DFT results

compound	symmetry	system	theory	remark	result
LaTi0.375Y0.625O3	Pnma, no. 62	random solid solution	r2SCAN+U	-	mean nearest neighbour distances (Ti–O) 2.10 Å; mean nearest neighbour distances (Y–O) 2.24 Å
PtVTe5	Cmcm	-	r2SCAN+rVV10	-	sizes of spin moments (with spin-orbit coupling, V) 1.02 μB
tetragonal Zr2N (100)	P4_2/mnm, no. 136	top layer Zr, then N	DFT (r2SCAN)	-	surface energy 2.55 J/m2
ZnIrF6	R-3	(0001) surface, ending in 3 F over Ir, from the bulk band edges	hybrid DFT (HSE06)	-	electron affinity 7.49 eV
monoclinic CaGa2O4 (monocalcium gallate)	P2_1/c, no. 14	Ga-on-Ca antisite defect (Ga(Ca)), site multiplicity 4, Wyckoff letter e, coordinates 0.46 0.24 0.15	hybrid DFT (HSE06)	further charges may be stable	transition level above valence band (+1/-1) 4.00 eV; transition level below conduction band (+1/-1) 0.89 eV
RhSnS	P21/c	-	r2SCAN with HSE06 band edges	only lower bounds	p type limit above valence band -0.33 eV; n type limit below conduction band -0.81 eV
dolomite calcium magnesium dicarbonate	R-3, no. 148	interstitial Mg (Mg(i)), at the chemical potential limit most favorable to the defect	r2SCAN with HSE06 band edges	further charges may be stable	formation energy with Fermi level in mid gap 4.77 eV
tetragonal Y3ScIn12 (114)	P4/mmm, no. 123	top layer Y3ScIn12, then Y3ScIn12	DFT (r2SCAN)	-	tensile surface stress averaged over directions 2.0 N/m
Cs2RbGe2Br7	C2/m	interstitial Ge	r2SCAN+rVV10 with HSE06 band edges	further charges may be stable	transition level above valence band (+2/+1) 0.65 eV; transition level below conduction band (+2/+1) 1.12 eV; transition level above valence band (+1/0) 0.76 eV; transition level below conduction band (+1/0) 1.01 eV
W10O29	P2/m	(001) surface, ending in WO over O	DFT (r2SCAN)	-	surface energy 1.40 J/m2
ZnPtAsO6	P-31c	(0001) surface, ending in half a plane of Zn over 3 O	DFT (r2SCAN)	-	outer atoms move out from slab middle (Zn) -1.04 Å
NbMnP	Pnma	(001) surface, ending in Mn over P	DFT (r2SCAN)	-	outer atoms move out from slab middle (Mn) 0.11 Å
α-magnesium pyrovanadate (010)	P2_1/c, no. 14	top layer O (out of MgO5), then V, O, MgO4 (out of MgO5) and Mg, from the bulk band edges	hybrid DFT (HSE06)	-	ionization potential 9.35 eV
monoclinic Mg3Te2Se	Cc, no. 9	I at the Te position (I(Te)), site at 0.39 0.25 0.64, multiplicity 4, Wyckoff letter a	hybrid DFT (HSE06)	-	transition level above valence band (+1/0) 3.15 eV; transition level below conduction band (+1/0) 0.06 eV
orthorhombic TlAgS (100)	Pnma, no. 62	top layer a half-occupied layer of Tl, then S	DFT (r2SCAN)	-	outer atoms move out from slab middle (Tl) -0.42 Å
tetragonal Ba4Zr3O10	I4/mmm, no. 139	Al at the Zr position (Al(Zr)), crystallographic site 4e at (0, 0, 0.14), synthesis conditions most favoring the defect	r2SCAN with HSE06 band edges	further charges may be stable	formation energy with Fermi level at valence band top (charge 0) 1.45 eV; formation energy with Fermi level at valence band top (charge -1) 2.60 eV
zinc-blende InP	F-43m	O on P's site next to a vacancy of P	hybrid DFT (HSE06)	the host may rearrange around O_P–v_P(+2); at or just beyond a band edge in HSE06	transition level above valence band (+4/+2) -0.09 eV; transition level below conduction band (+4/+2) 1.44 eV
Ti4O5	I4/m	(001) surface, ending in Ti4O5 over Ti4O5	DFT (r2SCAN)	-	surface energy 1.10 J/m2
monoclinic CuGeO3 (copper metagermanate)	C2/m, no. 12	-	r2SCAN+rVV10	-	nearest neighbours (Ge–O) 1.76 Å; nearest neighbours (Cu–O) 1.94 Å
In0.889Ga0.111As	F-43m	random alloy	r2SCAN+rVV10	-	formation energy -0.36 eV/atom
orthorhombic CrF5 (chromium(V) fluoride)	Pbcm, no. 57	(100) slab, top layer F, then 2 F	r2SCAN+U+rVV10	-	outer atoms move out from slab middle (F) 0.04 Å
monoclinic HfZrO4 (hafnium zirconate)	Pc, no. 7	pair made of Al at the Hf position and Ga at the Hf position (Al(Hf)–Ga(Hf)), ordered alloy	DFT (r2SCAN)	the host may rearrange around Al_Hf–Ga_Hf(0)	metastable transition level above valence band (0/-1) 1.02 eV
rutile titanium(IV) oxide	-	oxygen–titanium divacancy (V(O)–V(Ti))	hybrid DFT (HSE06)	sensitive to the host's soft mode; the host may rearrange around v_O–v_Ti(+2); a lower state of v_O–v_Ti(+2) may be missing; the host may rearrange around v_Ti(0)	binding energy (positive if they attract) (v_O(+2) + v_Ti(0) → v_O–v_Ti(+2)) 0.24 eV
wurtzite-stannite Ag2HgSnSe4	-	Hg-site vacancy (V(Hg))	r2SCAN+rVV10 with HSE06 band edges	-	unpaired electrons (charge 0) 0.00; unpaired electrons (charge -1) 1; unpaired electrons (charge -2) 0.00
monoclinic Zn4V2O9	P2_1, no. 4	Cl at the O position (Cl(O)), site at 0.01 0.18 0.08, multiplicity 2, Wyckoff letter a	r2SCAN with HSE06 band edges	-	transition level above valence band (+1/0) 2.85 eV; transition level below conduction band (+1/0) 1.14 eV
cubic Mg2GeO4 (magnesium orthogermanate)	Fd-3m, no. 227	interstitial Mg (Mg(i))	hybrid DFT (HSE06)	further charges may be stable	transition level above valence band (+2/0) 3.95 eV; transition level below conduction band (+2/0) 1.27 eV
InGaZnO4	P2/m	Sn on Ga's site next to interstitial F, an ordered alloy	PBE0	-	transition level above valence band (+1/0) 0.98 eV
hexagonal WMo3S8 (0001)	P-6m2, no. 187	top layer S, then Mo, S, S, Mo, S, S and W, from the bulk band edges	hybrid DFT (HSE06)	-	electron affinity 4.23 eV
LaAs2	P21/c	Se on As's site, site 4e at 0.46 0.15 0.67, in the growth that favours it most	r2SCAN+rVV10 with HSE06 band edges	-	formation energy with Fermi level in mid gap 0.81 eV
GaN (gallium mononitride)	-	pair made of Be at the Ga position and Ca at the Ga position (Be(Ga)–Ca(Ga))	hybrid DFT (HSE06)	the host may rearrange around Be_Ga–Ca_Ga(+1)	binding energy (positive if they attract) (Be_Ga(0) + Ca_Ga(+1) → Be_Ga–Ca_Ga(+1)) 1.38 eV
tetragonal Co2ZnGa (101)	I4/mmm, no. 139	top layer a half-occupied layer of Co, then Ga	DFT (r2SCAN)	-	work function 4.53 eV
Sr3AlSb3	Cmce	neutral Sr vacancy, site 8f at 0 0.19 0.15, Sr-rich	r2SCAN+rVV10	-	formation energy 4.23 eV